{"compound": "thiospinel magnesium thiochromite", "method": "r²SCAN", "density [g/cm3]": 3.23, "energy above the convex hull of competing phases [meV atom⁻¹]": -25, "cohesive energy (E_coh) [eV atom⁻¹]": 4.17}
{"compound": "Cu₂SiTe₂S", "space_group": "Cmc2₁, #36", "method": "r²SCAN", "density [g/cm3]": 5.37, "energy above the convex hull of competing phases [meV atom⁻¹]": 91, "cohesive energy (E_coh) [eV atom⁻¹]": 3.52}
{"compound": "Mn₂VGa", "space_group": "Fm3̄m, #225", "method": "r²SCAN", "density [g/cm3]": 6.91, "energy above the convex hull of competing phases [meV atom⁻¹]": -42, "cohesive energy (E_coh) [eV atom⁻¹]": 3.80, "DOS at E_F [per eV per atom]": 0.49}
{"compound": "gamma-Sr₂GeSe₄", "method": "r2SCAN+rVV10", "density [g/cm3]": 4.64, "energy above the convex hull of competing phases [meV atom⁻¹]": -12, "cohesive energy (E_coh) [eV atom⁻¹]": 4.18, "measured": "density 4.66 g/cm³ (orthorhombic, calculated from lattice parameters)"}
{"compound": "Ga₂VO₄", "space_group": "Imma, #74", "method": "r2SCAN+U", "density [g/cm3]": 5.78, "energy above the convex hull of competing phases [meV atom⁻¹]": 49, "DOS at E_F [per eV per atom]": 0.04}
{"compound": "Sc₂CoGe₂", "space_group": "P4/mbm, #127", "method": "r²SCAN", "density [g/cm3]": 5.74, "energy above the convex hull of competing phases [meV atom⁻¹]": 74, "cohesive energy (E_coh) [eV atom⁻¹]": 4.80, "DOS at E_F [per eV per atom]": 0.46}
{"compound": "monoclinic double perovskite Lu₂NiMnO₆", "method": "r2SCAN+U", "density [g/cm3]": 8.83, "energy above the convex hull of competing phases [meV atom⁻¹]": -13}
{"compound": "Cd2ZnS3", "space_group": "Imm2", "method": "r2SCAN+rVV10", "density [g/cm3]": 4.66, "energy above the convex hull of competing phases [meV atom⁻¹]": 11, "cohesive energy (E_coh) [eV atom⁻¹]": 3.10}
{"compound": "Sc₃Te₂S₂", "space_group": "C2/m, #12", "method": "r2SCAN+rVV10", "density [g/cm3]": 4.59, "energy above the convex hull of competing phases [meV atom⁻¹]": 47, "cohesive energy (E_coh) [eV atom⁻¹]": 5.22, "DOS at E_F [per eV per atom]": 0.29}
{"compound": "TbCoGa₅", "space_group": "P4/mmm, #123", "method": "GGA-PBEsol", "density [g/cm3]": 8.08, "energy above the convex hull of competing phases [meV atom⁻¹]": -4, "DOS at E_F [per eV per atom]": 0.27}
{"compound": "4Hb-tantalum(IV) sulfide", "method": "r2SCAN+rVV10", "density [g/cm3]": 7.01, "energy above the convex hull of competing phases [meV atom⁻¹]": -8, "DOS at E_F [per eV per atom]": 0.41, "measured": "TaS2 (hexagonal): density 6.86 g/cm³ (298 K)"}
{"compound": "Lu2Ru2O7", "space_group": "Fd-3m", "method": "r²SCAN", "density [g/cm3]": 8.69, "energy above the convex hull of competing phases [meV atom⁻¹]": -16, "cohesive energy (E_coh) [eV atom⁻¹]": 6.16}